BaSeBr (space group Immm), ε_[010] = -1.5%, uniaxial / r2SCAN / static relative permittivity 7.0